[r2SCAN+rVV10] Ag1 As2 In3 Te2 [P-4m2]: lowest antisite pair formation energy = 0.69 eV
[r2SCAN+U+rVV10] NiAsO3 [P1]: volumetric mass density = 5.10 g/cc, signed distance to the hull of all other phases (positive above) = 60 meV/atom
[r2SCAN+U] Ir1 O9 V3 [C2/c]: bulk modulus K = 47 GPa
[r2SCAN+U] trirutile-type nickel antimonate: formation energy per atom = -1.62 eV atom⁻¹
[DFT-r2SCAN] Ag1 Sc1 Sn2 [P4/mmm]: mean atomic volume = 21.6 Å³/atom
[the study of adsorption in HSE06+D4 (starting from r2SCAN's structures)] Ge1 N2 Ti4(130) surface [Cmcm]: energy change on chlorine adsorption using the HSE06 hybrid functional with Grimme's D4 dispersion = -2.94 eV
[DFT-r2SCAN] Cu1 Li1 O6 Ta2 [R3], neutral vacant oxygen site, oxygen chemical potential at its upper limit: formation energy E_f = 5.44 eV
[r2SCAN+U (on a learned potential's structures, which DFT didn't relax again where its forces were small, with any size correction from that potential's own relaxations)] Mn1 O6 Ti2 Zn1 [R3]: interstitial Cu migration barrier along the lowest-energy path = 0.735 eV
[RPBE] Co1 In3(100) surface [P4_2/mnm], spin polarization neglected: γ_surf = 0.61 J/m^2
[DFT-r2SCAN] Co1 Mg1 Ni1 [Cmcm]: formation energy per atom = -0.07 eV atom⁻¹
[the study of doping limits (r2SCAN, against HSE06's band edges)] Al1 C1 N1 Si1 [P3m1]: n-type doping limit below the CBM = 0.73 eV, p-type Fermi level limit above E_v = 0.70 eV
[DFT-r2SCAN] S2 Sb1 Sc4 [Cmcm]: formation energy per atom = -1.58 eV atom⁻¹
[r2SCAN+rVV10] Ba3 Lu4 O9 [R3]: magnetization M = 0.00 μB per atom
[DFT-r2SCAN] O3-type potassium chromite: magnetization M = 0.00 μB per atom
[DFT-r2SCAN] Mo1 Ta2 Ti1(010) surface [Immm]: ΔE_F* (r2SCAN) = -2.657 eV
[DFT-r2SCAN] Cr1 I6 Nb1 [R3], neutral vacant niobium site, niobium chemical potential at its upper limit: formation energy E_f = 2.92 eV
[DFT-r2SCAN] ErTiSb [I4/mmm]: shear modulus G = 49 GPa, elastic modulus (E) = 123 GPa
[the study of adsorption in HSE06 (starting from r2SCAN's structures)] Hf2 N3 Ti1(110) surface [I4/mmm]: HSE06 ΔE_ads(H) = -0.506 eV
[the study of a defect (r2SCAN, against HSE06's band edges, with one trapped carrier's self-interaction removed)] Ba3 La4 O9 [R3], strontium on the lanthanum site: mid-gap defect formation energy in the most favourable chemical-potential limit = -0.37 eV
[RPBE] Au4 Cu5(110) surface [I4/mmm]: H adsorption energy (RPBE) = 0.29 eV, E_ads of OH (RPBE) = 0.79 eV, relative adsorption energy E_ad(H) − E_ad(OH) at the RPBE level = -0.50 eV
[a learned potential, on slabs that it relaxed and DFT didn't] Bi6 In2 Sr5 [Pbam], face: (0 1 0): mean surface energy γ of the equilibrium morphology (slabs relaxed by ML force field, not by DFT) = 0.56 J/m^2, Wulff area fraction of the main facet family from slabs relaxed with a machine-learning potential but not with DFT = 35 %, flatness of the equilibrium crystal shape from slabs relaxed with a machine-learning potential rather than DFT = 1.32, equilibrium morphology elongation (slabs optimised with an ML potential, not with DFT) = 1.15, ECS sphericity from MLFF-relaxed slabs without DFT relaxation = 0.93, Wulff area fraction of {010} from slabs relaxed with a machine-learned potential and not with DFT = 2 %
[DFT-r2SCAN] anti-Th3P4-type La4Sb3(110) surface: γ_surf = 0.90 J/m^2
[r2SCAN+rVV10] In1 O4 W1 [Cmmm]: shear modulus G = 90 GPa, elastic modulus (E) = 238 GPa
[r2SCAN+rVV10] Ag1 La3 S7 Sn1 [P6_3]: formation energy per atom = -1.78 eV atom⁻¹
[r2SCAN+U] MgNiGe2O6 [C2/c]: computed smallest valence-to-conduction band separation at the same k-point = 3.03 eV, computed energy gap including spin-orbit interaction = 3.03 eV
[the study of doping limits (r2SCAN, against HSE06's band edges)] Be1 Cd3 Se4 [P-43m]: n-type doping limit below the CBM = -0.38 eV, p-type Fermi level limit above E_v = -0.12 eV, larger of the doping-limit offsets E_C − E_lim(n) and E_lim(p) − E_V = -0.12 eV
[DFT-r2SCAN] Cr5 N6 [P6_3/mcm], interstitial phosphorus: P binding energy (one added atom) = -1.28 eV, relaxation volume of one P interstitial = 15.3 Å³, net cell magnetic moment change ΔM for one added P atom = 1 μ_B
[DFT-r2SCAN] Co2 Ge2 U1 [I4/mmm]: bulk modulus K = 134 GPa
[DFT-r2SCAN] Cd1 O3 Sr2 [C2/c]: formation energy per atom = -2.30 eV atom⁻¹
[DFT-r2SCAN] C2 N1 Ti6 [P4_2/mnm]: formation energy per atom = -0.99 eV atom⁻¹
[DFT-r2SCAN] GdPd2Si2 [I4/mmm], (116) surface: γ_surf = 1.49 J/m^2
[r2SCAN+rVV10] Ge2 O7 Sr1 Zr1 [C2]: magnetization M = 0.00 μB per atom